DFT results

* VMnAl2 (F-43m): r2SCAN+rVV10 (remark: doubtful) average electron effective mass 0.53 m_e
* ordered RhPSe₀.₅S₀.₅ (P2₁): r2SCAN (remark: doubtful) average electron effective mass 1.23 m_e
* ordered Rb₀.₅K₀.₅Ba₂BiO₅ (C2/m): PBEsol average electron effective mass 0.71 m_e
* Bi2WO6 (C2/m): PBEsol (remark: doubtful) average electron effective mass 2.24 m_e
* SrPO₃F (strontium monofluorophosphate) (P2₁/c): vdW-DF3-opt1 average electron effective mass 0.48 m_e
* Bi3AsSe3O4 (Amm2): SCAN+rVV10 (remark: doubtful) average electron effective mass 0.43 m_e
* Ti₂Pd₂InBi (I4̄2d): WC (remark: doubtful) average electron effective mass 0.84 m_e
* SiP (silicon phosphide) (R3m), two-dimensional (2D) nanosheet, 4 layers: HSE12 average electron effective mass 0.25 m_e
* ordered Sn₀.₂Ge₀.₈Se₀.₄Te₀.₆ (R3m): HSE12 average electron effective mass 0.21 m_e
* RbKNaReO4 (I-4): SCAN+rVV10 average electron effective mass 1.79 m_e
* Sn₃SSe₅ (P31m): rev-vdW-DF2 average electron effective mass 0.28 m_e
* ordered ZnS₀.₂Se₀.₆Te₀.₂ (R3m): GAM average electron effective mass 0.12 m_e
* ordered Ga₀.₂Al₀.₈N (I4̄): PBEsol+D3(BJ) (remark: doubtful) average electron effective mass 0.37 m_e
* InSbS₃ (C2/m), two-dimensional (2D) nanosheet, 2 layers: r2SCAN+D3(BJ)-ATM average electron effective mass 0.47 m_e
* CsKNa2Mg4Bi4 (I4mm): r2SCAN average electron effective mass 0.09 m_e
* Mg₃Zn₃S₅Se (Cm): HSE12 average electron effective mass 0.22 m_e
* NbOBr₂ (niobium oxide dibromide) (P1̄), two-dimensional (2D) nanosheet, 2 layers: TM average electron effective mass 0.65 m_e
* Ga2AlAsTe3 (Cm): MGGAC (remark: doubtful) average electron effective mass 0.31 m_e
* PbMnBr₄ (P2/m): LDA+U average electron effective mass 0.49 m_e
* Na₂AgCl₃ (I4/mmm): WC average electron effective mass 0.38 m_e
* ordered CaPbTe₁.₅S₀.₅ (I4/mmm): HSE06 average electron effective mass 0.14 m_e
* Cs₂GeF₂Cl₄ (I4/mmm): r2SCAN+SOC average electron effective mass 0.81 m_e
* Li₄Al₂GaBSe₈ (C2): r2SCAN average electron effective mass 0.46 m_e
* MgS₂C₂O₆F₆ (R3̄), two-dimensional (2D) nanosheet, 2 layers: rVV10 average electron effective mass 0.70 m_e